At the DFT (r2SCAN) level, the (01-11) surface of TiHf2Ba3O9 in P-3m1, No. 164 (outermost layer Ba3O3, subsurface Hf2TiO6, from the bulk band edges) shows an E_vac − E_CBM of 0.54 eV.

At the r2SCAN+rVV10 level, Va_Si^{×} in orthorhombic SiS2 (Si-rich limit) shows a net magnetic moment change Δμ of 0.0 Bohr magnetons.

According to DFT (r2SCAN), Al and La on each other's sites in cubic LaAlO3 in Pm-3m (charge: 0) (remark: ends as another defect, in which an exchanged atom lies far from the site that it was given) has a formation energy of a close antisite pair of 12.09 eV.

At the r2SCAN+U level, the (0 0 1) surface of V3SrO7 in Pmmn, No. 59 (outermost layer Sr, subsurface 2 O, O and 2 V) shows a displacement of surface strontium atoms away from the middle of the slab of -0.65 Å.

According to r2SCAN+rVV10 with HSE06 band edges, interstitial Sb in GaAlSb2 in P-4m2 (remark: further charges may be stable) has an unpaired-electron count n_unp at a net charge of 0 of 1 and an unpaired-electron count n_unp at a net charge of -1 of 0.00.

At the r2SCAN+rVV10 with HSE06 band edges level, Va_Si in orthorhombic SiAs2 in Pbam, No. 55 (4h position, fractional coordinates 0.19, 0.76, 0.5, optimal growth conditions for forming this defect) (remark: further charges may be stable) shows a formation energy with the Fermi level at midgap of 2.07 eV.

At the r2SCAN+rVV10 with HSE06 band edges level, H_i in CuCsS4 in P212121, No. 19 (in the growth limit that most favours this defect) shows a formation energy with the Fermi level at midgap of 0.92 eV.

At the DFT (r2SCAN) level, the (0 0 1) surface of alpha-Ta3P (outermost layer half a plane of TaP, subsurface 2 Ta) shows a displacement of surface phosphorus atoms away from the middle of the slab of 0.00 Å and a displacement of surface tantalum atoms away from the middle of the slab of -0.29 Å.

At the hybrid DFT (HSE06) level, Al on B's site next to B on N's site in h-BN in P63/mmc (remark: Al_B–B_N(+4) may not be converged; Al_B–B_N(+3) may not be converged) shows an E(+4/+3) - E_VBM of 0.02 eV and an E_CBM - E(+4/+3) of 5.53 eV.

According to r2SCAN+rVV10, Va_B^{×} in Cs3BP2 in C2/c, No. 15 (B-rich limit) has an energy of formation of 1.19 eV.

According to r2SCAN with HSE06 band edges, C_N in BeZnGe2N4 in I-4, No. 82 (remark: further charges may be stable) has a zero-phonon line for electron capture in charge state 0 of 2.22 eV, a relaxation energy for electron capture in charge state 0 of 0.59 eV, an average phonon energy ⟨ħω⟩ for electron trapping at a defect of charge 0 of 72 meV, a Huang–Rhys factor (lower bound) for electron capture in the 0 charge state of 8.3, a classical barrier for nonradiative electron capture in the 0 charge state of 1.12 eV and a peak photon energy emitted if electron capture by the 0 charge state is radiative of 1.63 eV.

At the DFT (r2SCAN) level, the (1 0 1) surface of AlGaMn in P42/mmc, No. 131 (outermost layer half a plane of Mn, subsurface 2 Ga) shows a workfunction of 4.22 eV.

According to DD-RSH-CAM, Pd vacancy in PdGeSeS2 in C2/m (remark: further charges may be stable) has an E(+1/0) - E_VBM of 0.51 eV, an E_CBM - E(+1/0) of 1.96 eV, an E(0/-1) - E_VBM of 1.14 eV, an E_CBM - E(0/-1) of 1.34 eV, an E(-1/-2) - E_VBM of 1.53 eV and an E_CBM - E(-1/-2) of 0.95 eV.

According to r2SCAN+rVV10, the (111) surface of SbSe2 in C2/m (ending in Se over Se and Sb) has a surface formation energy of 0.34 J/m^2.

According to r2SCAN with HSE06 band edges, Ni on Mg's site in clinoenstatite (MgSiO3) in P21/c (site 4e at 0.25 0.65 0.47) (remark: further charges may be stable) has an E(+2/+1) - E_VBM of 0.29 eV, an E_CBM - E(+2/+1) of 6.44 eV, an E(+1/0) - E_VBM of 1.23 eV, an E_CBM - E(+1/0) of 5.49 eV, an E(0/-2) - E_VBM of 6.33 eV and an E_CBM - E(0/-2) of 0.39 eV.

At the r2SCAN on a learned potential's paths level, migration of the Mo interstitial in A15 Mo3Ge (path: the easiest) shows a diffusion barrier of 0.56 eV.